DFT results

HSE06@PBE predicts that SnGeO2 (P4/nmm) has a calculated band-gap energy of 1.54 eV.
GFN1-xTB (tight binding) gives Ge<sub>3</sub>Si (C2/m) (+3% uniaxial strain along [001], other dimensions held) a calculated band-gap energy of 0.00 eV.